DFT results

Ti8Ta2Al4C5Cl (space group R3m), middle pair by CHGNet 0.3.0 (machine-learned potential) -> defect pairing energy (negative when pairing is favourable) -0.438 eV
Nb5Ir7 (space group Pmm2), Ag substituting for Ir (site 5 of 5), 1 in 14 by HSEsol -> DOS near E_F (about ±0.4 eV) 0.647 states/eV per atom
orthorhombic Ga2AlPAs2 (010) (space group No. 44), d_slab = 11.9 Å by DFT (PBEsol) -> electron affinity (EA) 4.3 eV
orthorhombic Ti2ZnO (001) (space group No. 63), d_slab = 8.2 Å by DFT (LDA) -> vacuum work function 3.9 eV